Calculations on Zn$_{3}$Hg$_{2}$S$_{2}$Te$_{3}$ [R3m] ((10$\bar{1}$0) plane strained biaxially by -1%) with PBEsol (remark: without LO-TO splitting) yield a maximum zone-center phonon frequency (no LO-TO splitting) of 318 cm⁻¹.
Calculations on Al$_{3}$Mo$_{2}$ [P4/m] with r2SCAN yield an atomic volume of 15.1 A^3/atom.